According to r²SCAN, TaP (space group Cmcm, No. 63) has a D(E) averaged from about 0.2 eV below to about 0.2 eV above EF of 0.407 states/eV per atom and a mean magnitude of the group velocity on the Fermi surface of 5.468 10⁵ m/s. According to GGA-PBEsol, HfPdMn (space group I4mm) has a D(E) averaged from about 0.4 eV below to about 0.4 eV above EF of 0.644 states/eV per atom, a GH of 58.67 GPa, a modulus of elasticity (Hill average) of 155.3 GPa, a largest local spin magnetic moment μ_spin of 3.208 μB, a Poisson's ratio (Voigt–Reuss–Hill average) of 0.323 and a speed of sound (longitudinal, polycrystalline) of 4.378 km/s. At the LDA level, NbTaLa₂O₈ (space group C2, No. 5) (remark: doubtful) shows an electron band mass of 3.04 mₑ. At the r²SCAN level, Nb2CoNiSi4 (space group Pm) shows a mean distance d_avg of the 16 nearest atoms from the Nb site of 2.929 Å. According to vdW-DF-cx, inverse spinel TiMg₂O₄ (space group Imma, No. 74) (+3% biaxial strain in the (001) plane) has an electron band mass of 1.65 mₑ. According to WC, FePdCl₄ (space group I4̄, No. 82) (spins up-up-down-down) has a calculated E_gap of 0.00 eV. According to HSE, B1 InAs has a D(E) averaged from about 0.2 eV below to about 0.2 eV above EF of 0.491 states/eV per atom and a mean magnitude of the group velocity on the Fermi surface of 8.738 10⁵ m/s. When unstrained SnS (orthorhombic) is measured, the refractive index is 3.6 (single crystal, infrared, extrapolated to zero wavelength, excluding lattice and free-carrier parts, infrared reflection). At the HSEsol level, β-SnS (space group Cmcm, No. 63) (-1.6% uniaxial strain along [010]) shows a lowest photon energy hν with α ≥ 10 μm⁻¹ of 1.502 eV, a reflectance at 589 nm of 48.59 %, a real refractive index (589 nm) of 5.109, an optical constant k at λ = 589 nm of 1.561, a real refractive index (193 nm) of 1.368 and an optical constant k at λ = 193 nm of 2.197. At the DD-RSH-CAM level, ScGaWO6 (space group P-31c) shows a calculated direct gap Eg,dir of 5.020 eV. Experiment gives As2Se3 (phase not stated) a smallest direct gap of 2.2 eV (single crystal, optical absorption and photoconduction). At the vdW-DF2 level, As₂Se₃ (space group C2/m, No. 12) shows a calculated direct gap Eg,dir of 0.689 eV. At the GGA-PBEsol level, RuNb3C2N2 (space group P3m1) shows a volume per atom of 10.7 Å^3/atom. According to BEEF-vdW, C8H12O4 (space group P-1) (remark: doubtful) has an electron band mass of 4.80 mₑ. At the MS0 level, C₂As₂F₁₂N₂Te₄ (space group P2₁/c, No. 14) (at 2 GPa) shows a calculated direct gap Eg,dir of 1.642 eV. In experiments on PdTe (P63/mmc), the formation enthalpy is -39 kJ/mol (298 K). At the GGA-PBEsol level, hexagonal PdTe shows a formation enthalpy of -0.38 eV atom⁻¹. At the SevenNet-l3i5 (machine-learned potential) level, NiPt₂CoFe₆ (space group P4mm, No. 99) shows a formation enthalpy of -0.16 eV atom⁻¹. According to r²SCAN, NiCoRe₆ (space group P6̄m2, No. 187) (on the lattice of Cu6CoNi) has a ⟨dNN⟩ of 2.455 Å and a mean distance d_avg of the 12 nearest atoms from the Re site of 2.533 Å. At the GGA-PBEsol level, Sr2Ca2Sb2Se (space group I4/mmm) shows a harmonic average of the effective mass of holes over crystal directions of 0.289 mₑ. At the r²SCAN+SOC level, Ta₄Sn₄TeSe₃ (space group I4mm, No. 107) (+2% biaxial strain in the (001) plane, other dimensions held) shows a D(E) averaged from about 0.4 eV below to about 0.4 eV above EF of 0.388 states/eV per atom. According to SCAN, HfBaAs₂O₈ (space group P3̄m1, No. 164) (on the lattice of BaHfP2O8) (remark: doubtful: a control may not isolate what it is meant to, or may not be quite as described) has a median photon energy hν for optical transitions of 10.70 eV. At the HSE level, AlGa₃PAs₃ (space group Pmm2, No. 25) (-3% uniaxial strain along [100]) shows a lattice parameter a of 3.856 Å, a b-axis lattice constant of 7.956 Å, a lattice parameter c of 5.691 Å, a mass per unit volume of 4.678 g cm⁻³, a ⟨dNN⟩ of 2.399 Å and a minimum first-shell distance around Ga of 2.379 Å. Experiment gives AgGaO2 (β, cristobalite structure, Pna21) a band gap of 2.18 eV. According to GGA-PBEsol, 2H-AgGaO2 (space group P63/mmc) has a calculated direct gap Eg,dir of 1.840 eV. At the PET-MAD-S 1.6 (machine-learned potential) level, Nb3Ru5Ni4 (space group Pmmm) shows a volume per atom of 13.5 Å^3/atom. According to r²SCAN, NaAgO2 (space group Cmcm) has a mass per unit volume of 4.743 g cm⁻³, a ⟨dNN⟩ of 2.084 Å, a lattice parameter a of 3.490 Å, a b-axis lattice constant of 11.31 Å, a lattice parameter c of 5.779 Å and a mean distance d_avg of the 6 nearest atoms from the Na site of 2.438 Å. At the r²SCAN0 level, TlCs₂Cl₅ (space group I4mm, No. 107) (-1.5% uniaxial strain along [110]) shows a calculated E_gap of 4.48 eV.